Computed values

1. amorphous SiO2 with 4.1 Si-CH3 per nm², one impact of a neutral 25 eV Ar atom, incident along the normal, on a line that passes 0.98 Å from H 1.2 Å above the top and 1.54 Å from H 1.4 Å above the top, slab at 0 K, depths below the host's highest atom, negative above it: r²SCAN molecular dynamics (remark: the total energy wasn't well conserved; one trajectory, not a mean; a learned potential made the glass) change in potential energy ΔU at t = 1.2 fs 0.00 eV, change in potential energy ΔU at t = 7.1 fs 0.24 eV, change in potential energy ΔU at t = 13.1 fs 1.59 eV, change in potential energy ΔU at t = 19.4 fs 4.50 eV, change in potential energy ΔU at t = 26.3 fs 7.68 eV, change in potential energy ΔU at t = 34.9 fs 7.93 eV
2. Si(100)-2×1 fully covered by F-Si-Si-F dimers, one impact of a neutral 25 eV Xe atom, incident along the normal, aimed at a point 0.1 Å from the highest Si atom, on a line that passes 0.59 Å from F 1.5 Å above the top and 0.10 Å from Si at the top, slab at 0 K, depths below the host's highest atom, negative above it: r²SCAN molecular dynamics (remark: one trajectory, not a mean) change in potential energy ΔU at t = 1.3 fs -0.01 eV, change in potential energy ΔU at t = 11.6 fs 0.07 eV, change in potential energy ΔU at t = 22.4 fs 0.91 eV, change in potential energy ΔU at t = 33.6 fs 3.92 eV, change in potential energy ΔU at t = 36.1 fs 4.33 eV, change in potential energy ΔU at t = 46.2 fs 2.95 eV
3. Si$_{0.5}$Ge$_{0.5}$(100)-(2×1):H surface (initially one H per dimer atom) with HCl added at a coverage of 3.3 nm⁻², recoil ejection of SiHCl from the surface, kick along the outward normal to the group SiHCl as a whole, which has 2 Si-Ge bonds to the surface and whose Si lies 3.49 Å below the highest atom, 1.22 nm² cell at 0 K, one trajectory after a recoil of 5.953 eV: r²SCAN molecular dynamics change in potential energy ΔU at t = 244 fs 3.80 eV
4. initially bare Cu(111), then modified (added O: 9.1 per nm²), recoil ejection of O from the surface, kick along the outward normal to the O atom, which has 4 O-Cu bonds to the surface and lies 1.45 Å below the highest atom, 0.66 nm² cell at 0 K, one trajectory after a recoil of 7.426 eV: r²SCAN molecular dynamics change in potential energy ΔU at t = 57.93 fs 5.64 eV, change in potential energy ΔU at t = 70.76 fs 5.82 eV, change in potential energy ΔU at t = 86.72 fs 5.95 eV
5. initially bare TiN(100), then modified (added O: 11.2 per nm²), recoil ejection of Ti from the surface, kick along the outward normal to the Ti atom, which has 1 Ti-N and 4 Ti-O bonds to the surface and lies 0.42 Å below the highest atom, 0.71 nm² cell at 0 K, one trajectory after a recoil of 23.52 eV: r²SCAN molecular dynamics change in potential energy ΔU at t = 53.42 fs 15.56 eV, change in potential energy ΔU at t = 66.7 fs 17.13 eV, change in potential energy ΔU at t = 81.44 fs 17.64 eV, change in potential energy ΔU at t = 94.71 fs 17.99 eV, change in potential energy ΔU at t = 111.42 fs 18.26 eV
6. bare W(110), one impact of a neutral 50 eV Ar atom, incident at 30° from the normal, on a line that passes 0.55 Å from W at the top and 0.63 Å from W 2.1 Å below the top, slab at 0 K, depths below the host's highest atom, negative above it: r²SCAN molecular dynamics (remark: one trajectory, not a mean) change in potential energy ΔU at t = 111.5 fs 13.58 eV, change in potential energy ΔU at t = 363.5 fs 8.28 eV
7. (110) surface of aluminum, initially bare, with 1.1 oxygen atoms added per square nanometer, recoil ejection of Al from the surface, kick along the outward normal to the Al atom, which has 6 Al-Al and 1 Al-O bonds to the surface and lies 0.43 Å below the highest atom, 0.90 nm² cell at 0 K, one trajectory after a recoil of 5.551 eV: r²SCAN molecular dynamics change in potential energy ΔU at t = 73.67 fs 3.73 eV, change in potential energy ΔU at t = 91.44 fs 3.90 eV, change in potential energy ΔU at t = 112.44 fs 4.11 eV
8. HfO$_{2}$($\bar{1}$11) (monoclinic, fluorinated, 18.3 F/nm²), one impact of a neutral 50 eV Ne atom, incident along the normal, on a line that passes 1.14 Å from F 1.0 Å above the top and 1.30 Å from Hf 0.5 Å below the top, slab at 0 K, depths below the host's highest atom, negative above it: r²SCAN molecular dynamics (remark: one trajectory, not a mean) change in potential energy ΔU at t = 20.3 fs 13.68 eV, change in potential energy ΔU at t = 24.2 fs 15.46 eV, change in potential energy ΔU at t = 27.7 fs 23.06 eV, change in potential energy ΔU at t = 57.9 fs 30.20 eV, change in potential energy ΔU at t = 155.1 fs 21.11 eV, change in potential energy ΔU at t = 286.7 fs 20.47 eV
9. initially bare Ge(100), with buckled dimers (p(2×2)), then modified (added F: 1.6 per nm²), recoil ejection of GeF from the surface, kick along the outward normal to the group GeF as a whole, which has 3 Ge-Ge bonds to the surface and whose Ge lies 1.68 Å below the highest atom, 1.28 nm² cell at 0 K, one trajectory after a recoil of 5.713 eV: r²SCAN molecular dynamics change in potential energy ΔU at t = 15.78 fs 0.77 eV, change in potential energy ΔU at t = 33.19 fs 2.19 eV, change in potential energy ΔU at t = 52.72 fs 2.93 eV, change in potential energy ΔU at t = 75.6 fs 3.33 eV, change in potential energy ΔU at t = 105.02 fs 3.74 eV, change in potential energy ΔU at t = 134.44 fs 4.07 eV
10. AlN(0001) with three of every four top Al atoms bonded to NH$_{2}$ and the fourth to NH$_{3}$, one impact of a neutral 25 eV Ar atom, incident along the normal, on a line that passes 0.88 Å from H 0.5 Å above the top and 0.77 Å from H 0.3 Å above the top, slab at 0 K, depths below the host's highest atom, negative above it: r²SCAN molecular dynamics (remark: the total energy wasn't well conserved; one trajectory, not a mean) change in potential energy ΔU at t = 276.6 fs 8.35 eV
11. chlorinated α-Al2O3(0001), with 5.1 terminal Cl and 5.1 bridging OH per nm², recoil ejection of AlCl from the surface, kick along the outward normal to the group fragment of 1 Al and 1 Cl as a whole, which has 3 Al-O bonds to the surface and whose Al lies 2.09 Å below the highest atom, 1.37 nm² cell at 0 K, one trajectory after a recoil of 20.64 eV: r²SCAN molecular dynamics change in potential energy ΔU at t = 65.26 fs 14.04 eV
12. a-InGaZnO$_{4}$ with OH (reconstructed), OH → F at 6.9 nm⁻², recoil ejection of GaF from the surface, kick along the outward normal to the group GaF as a whole with ligands that it shared with its neighbours, which has 3 Ga-O, 1 Ga-F and 1 F-In bonds to the surface and whose Ga lies 1.70 Å below the highest atom, 1.16 nm² cell at 0 K, one trajectory after a recoil of 14.17 eV: r²SCAN molecular dynamics (remark: a learned potential made the glass) change in potential energy ΔU at t = 96.14 fs 9.93 eV, change in potential energy ΔU at t = 120.14 fs 10.41 eV, change in potential energy ΔU at t = 146.6 fs 9.87 eV, change in potential energy ΔU at t = 180.91 fs 10.34 eV, change in potential energy ΔU at t = 218.61 fs 10.99 eV, change in potential energy ΔU at t = 260.04 fs 10.13 eV
13. GaAs(100)-(2×2), ending in As-S pairs, recoil ejection of AsS from the surface, kick along the outward normal to the group AsS as a whole with ligands that it shared with its neighbours, which has 2 As-Ga and 2 S-Ga bonds to the surface and whose As is outermost, 1.28 nm² cell at 0 K, one trajectory after a recoil of 7.787 eV: r²SCAN molecular dynamics change in potential energy ΔU at t = 15.08 fs 1.18 eV, change in potential energy ΔU at t = 31.75 fs 3.24 eV, change in potential energy ΔU at t = 52.81 fs 4.76 eV, change in potential energy ΔU at t = 78.18 fs 5.66 eV, change in potential energy ΔU at t = 112.15 fs 5.87 eV, change in potential energy ΔU at t = 150.37 fs 5.66 eV
14. F- and NH-containing amorphous Si$_{3}$N$_{4}$ after atomic rearrangement, one impact of a neutral 25 eV Br atom, incident along the normal, on a line that passes 1.77 Å from H 0.7 Å above the top and 1.30 Å from N at the top, slab at 0 K, depths below the host's highest atom, negative above it: r²SCAN molecular dynamics (remark: one trajectory, not a mean; a learned potential made the glass) change in potential energy ΔU at t = 1.2 fs -0.15 eV, change in potential energy ΔU at t = 9.2 fs -0.31 eV, change in potential energy ΔU at t = 17.3 fs -0.23 eV, change in potential energy ΔU at t = 25.4 fs 1.34 eV, change in potential energy ΔU at t = 35.1 fs 4.40 eV, change in potential energy ΔU at t = 46 fs 9.13 eV
15. self-standing graphene sheet, one impact of a neutral 25 eV F atom, incident along the normal, aimed at a point 0.1 Å from the highest C atom, on a line that passes 0.10 Å from C at the top and 1.36 Å from C at the top, slab at 0 K, depths below the host's highest atom, negative above it: r²SCAN molecular dynamics (remark: one trajectory, not a mean) change in potential energy ΔU at t = 63.1 fs 16.54 eV, change in potential energy ΔU at t = 103.6 fs 12.82 eV, change in potential energy ΔU at t = 144.6 fs 10.19 eV
16. bare MgO(100), recoil ejection of Mg from the surface, kick 25° from the outward normal at a random open azimuth to the Mg atom, which has 5 Mg-O bonds to the surface and lies 0.04 Å below the highest atom, 1.41 nm² cell at 0 K, one trajectory after a recoil of 16.2 eV: r²SCAN molecular dynamics change in potential energy ΔU at t = 5.62 fs 1.30 eV, change in potential energy ΔU at t = 10.74 fs 3.28 eV, change in potential energy ΔU at t = 16.34 fs 5.35 eV, change in potential energy ΔU at t = 22.65 fs 7.17 eV, change in potential energy ΔU at t = 29.8 fs 8.70 eV, change in potential energy ΔU at t = 39.22 fs 10.21 eV